First-principles data

At the AM05 level, MgPd5AlGa (#107) (remark: doubtful: it includes the strain energy of another functional's geometry) shows a formation energy per atom of -0.70 eV atom⁻¹.
According to MACE-MPA-0 (machine-learned potential), TiCd3 (#59) has a formation energy per atom of 0.10 eV atom⁻¹.